DFT results

When Os2PO5 (#141) is calculated with WC (remark: doubtful: it includes the strain energy of another functional's geometry), the enthalpy of formation is -0.87 eV per atom.

We ran DFT (r2SCAN) on Zr2Co2Au intermetallic (#71) (remark: doubtful: the cells may be in different spin or electronic states, so their differences needn't come from the stated change) and found that its enthalpy of formation is -0.35 eV per atom.

We ran PET-OMat-S (machine-learned potential) on Y3Au2Ag3 intermetallic (#189) and found that its enthalpy of formation is -0.58 eV per atom.

When the lead mercury selenide PbHgSe2 (#123) is calculated with DFT (r2SCAN), the enthalpy of formation is -0.36 eV per atom.

We ran optB86b-vdW on In3AlP2As2 (#156) and found that its enthalpy of formation is -0.24 eV per atom.

We ran MACE-MPA-0 (machine-learned potential) on Pd2PtSn4 (C2/m) and found that its enthalpy of formation is -0.46 eV per atom.

We ran hybrid DFT (HSE06) on YFe intermetallic (#194) and found that its enthalpy of formation is 0.65 eV per atom.

We ran vdW-DF-cx on TaMo2Ni (R-3m) (remark: doubtful: it includes the strain energy of another functional's geometry) and found that its enthalpy of formation is 0.28 eV per atom.